Calculated properties

| Formula | Space group | System | Functional | Remark | Result |
|---|---|---|---|---|---|
| calcium cobalt carbide (Ca3CoC4) | C2/m | - | r2SCAN+rVV10 | - | ΔHf -0.2 eV per atom |
| Mo-Al compound Mo3Al2 | P4/mbm | at p = 10 GPa | r²SCAN | - | reflectivity at 589 nm 45.07 %; real part of the complex refractive index at 589 nm 3.503; real part of the complex refractive index at 193 nm 1.451; imaginary part of the refractive index at 193 nm 1.922 |
| Nb-Fe compound Nb6Fe7 | R-3m | - | HISS | - | magnetization M 1.3 Bohr magnetons per atom |
| InGaNAs | Pmm2 | - | PET-OMAD-S (machine-learned potential) | - | Debye temperature from elastic constants 311.5 K |
| scandium copper indium oxide (Sc2CuInO5) | P3m1 | at p = 9 GPa | r²SCAN | - | mean atomic volume 11 Å³/atom |
| Cu2CdSnSe3Te | Aem2 | - | PET-OMAD-S (machine-learned potential) | - | Hill-averaged shear modulus GH 18.74 GPa; modulus of elasticity (Hill average) 50.57 GPa; highest Γ-point phonon frequency of the simulation cell 219.9 cm⁻¹; energy per atom referenced to the Cm atomic arrangement 1.828 meV atom⁻¹; Poisson's ratio (Hill) 0.349; vL (polycrystal) 3.692 km s⁻¹ |
| SnSi8C | R3m | - | r2SCAN+SOC | - | ΔHf 0.3 eV per atom |
| tin titanium telluride (SnTiTe4) | P2/m | - | r2SCAN+rVV10 | - | mean Sn-site bond distance (CN = 6) 2.958 angstrom |
| titanium zirconium platinum sulfide (TiZrPtS6) | P3m1 | - | r2SCAN+D3(BJ) | - | computed band gap Eg 0.4 eV |
| BeHgGe2As4 | Fmm2 | - | PBEsol | - | mean atomic volume 22 Å³/atom |
| Ta3CrAl2C2 | P3m1 | +2% biaxial strain in the (0001) plane | HISS | - | mean atomic volume 14 Å³/atom |
| Ba-Ir compound BaIr | Cmcm | - | PBEsol | - | density of states within about 0.2 eV of the Fermi energy 0.527 states/eV per atom; energy relative to the R-3m phase 43.67 meV atom⁻¹ |
| Sc-Rh-In compound ScRhIn5 | P4/mmm | - | HSEsol | - | density of states within about 0.2 eV of the Fermi energy 0.246 states/eV per atom |
| calcium indium arsenide (Ca3In2As4) | C2/m | - | PET-OMat-S (machine-learned potential) | - | Hill-averaged shear modulus GH 13.29 GPa; modulus of elasticity (Hill average) 35.65 GPa; Poisson's ratio (Hill) 0.341; vL (polycrystal) 3.474 km s⁻¹; polycrystalline transverse sound velocity 1.706 km s⁻¹; Debye temperature from elastic constants 191.9 K |
| beta-O | R-3m | under biaxial strain of +2% in the (0001) plane | r2SCAN+D3(BJ)+SOC | - | magnetization M 1.0 Bohr magnetons per atom |
| Rh-Co-Ni compound RhCo5Ni4 | P3m1 | under biaxial strain of -0.75% in the (0001) plane | PBEsol | - | density of states within about 0.2 eV of the Fermi energy 1.090 states/eV per atom; spin polarization ratio near the Fermi energy -55.89 %; largest single-site spin moment (m_max) 1.755 μB; elastic strain energy 2.038 meV atom⁻¹; average of the two in-plane principal stresses (tension taken as positive) -3.901 GPa |
| C6H14N2O10 | P-1 | - | r2SCAN+D4 | - | ΔHf -0.6 eV per atom |
| MgAl2O4 spinel | Fd-3m | -1.5% [111] uniaxial strain | r²SCAN | doubtful: the k-mesh, or the interpolation on it, may be too coarse | absorption edge at α = 10 μm⁻¹ 6.821 eV |
| Y-Cu-Ag-Al compound Y3CuAg2Al3 | P-62m | - | vdW-DF3-opt1 | doubtful: it includes the strain energy of another functional's geometry | ΔHf -0.5 eV per atom |
| titanium aluminum ruthenium nitride (Ti2AlRuN4) | P-6m2 | - | r²SCAN | - | ΔHf -0.8 eV per atom |
| magnesium tin hydride (MgSnH6) | P312 | - | RPA@r2SCAN | - | ΔHf 0.2 eV per atom |
| InSbF6 | R-3 | - | rSCAN | doubtful: it includes the strain energy of another functional's geometry | ΔHf -2.4 eV per atom |
| SnGe5SeTe5 | Cm | +3% [001] uniaxial strain | mBJ | doubtful: the cells may differ in a second way, such as a distortion that only some of them made, so their differences needn't come from the stated change | computed smallest direct gap 0.705 eV |
| ε-Ti2N | - | - | r2SCAN-L | - | density of states within about 0.2 eV of the Fermi energy 0.480 states/eV per atom |